Calculated properties

| formula | space group | theory | volume [Å³/atom] |
|---|---|---|---|
| Cu<sub>4</sub>HgSn | #216 | r2SCAN | 14.8 |